- YMg2Ge2 (1 1 1) surface (space group P4/mmm, no. 123): r2SCAN meta-GGA surface formation energy 0.88 J/m²
- SrRhSn2 (space group Cmcm), (010) surface: r2SCAN+rVV10 surface formation energy 0.79 J/m²
- SrIr2Ge2 (space group I4/mmm), (001) surface: r2SCAN+rVV10 surface formation energy 1.18 J/m²
- NbSi31 (2 1 1) surface (space group I-43m, no. 217): r2SCAN meta-GGA surface formation energy 1.42 J/m²
- Sc3AlO (1 0 0) surface (space group Pm-3m, no. 221): r2SCAN+rVV10 surface formation energy 1.47 J/m²
- La2AsSe (2 1 0) surface (space group P4/mmm, no. 123): r2SCAN+rVV10 surface formation energy 1.02 J/m²
- Mg26FeO27 (0 0 1) surface (space group Fm-3m, no. 225): r2SCAN meta-GGA surface formation energy 1.10 J/m²
- Y2Ir2Al (0 0 1) surface (space group Immm, no. 71): r2SCAN meta-GGA surface formation energy 1.27 J/m²
- CeRhSi2 (0 1 0) surface (space group Cmcm, no. 63): r2SCAN+rVV10 surface formation energy 2.08 J/m²
- Sc2Au2Sn (1 0 0) surface (space group P4/mbm, no. 127): r2SCAN meta-GGA surface formation energy 1.19 J/m²
- LiIrIn2 (1 1 1) surface (space group Fm-3m, no. 225), another cut: r2SCAN meta-GGA surface formation energy 0.92 J/m²
- Au2ZrAl (space group Fm-3m), (111) surface: r2SCAN+rVV10 surface formation energy 1.51 J/m²
- ThMg2Sn2 (1 1 2) surface (space group P4/mmm, no. 123): r2SCAN meta-GGA surface formation energy 0.77 J/m²
- Ce2AsSe (0 0 1) surface (space group P4/mmm, no. 123): r2SCAN+rVV10 surface formation energy 0.87 J/m²
- CaIr2Si2 (0 0 1) surface (space group I4/mmm, no. 139): r2SCAN+rVV10 surface formation energy 1.56 J/m²
- Os2B3 (10-10) surface (space group P63/mmc, no. 194): r2SCAN+rVV10 surface formation energy 3.06 J/m²
- Sr2AuO2I (10-17) surface (space group R-3m, no. 166): r2SCAN+rVV10 surface formation energy 0.58 J/m²
- Ta2OsB2 (0 0 1) surface (space group P4/mnc, no. 128): r2SCAN+rVV10 surface formation energy 4.21 J/m²
- D022-scandium trialuminide (1 1 4) surface (space group I4/mmm, no. 139): r2SCAN+rVV10 surface formation energy 1.35 J/m²
- Sr2AuO2Br (10-14) surface (space group R-3m, no. 166): r2SCAN+rVV10 surface formation energy 0.61 J/m²
- Ba2AgO2Cl (0001) surface (space group R-3m, no. 166): r2SCAN+rVV10 surface formation energy 0.60 J/m²
- Zn3Al (space group I4/mmm), (110) surface: r2SCAN+rVV10 surface formation energy 0.93 J/m²
- CuAl2-type dimolybdenum boride (1 1 2) surface: r2SCAN+rVV10 surface formation energy 3.61 J/m²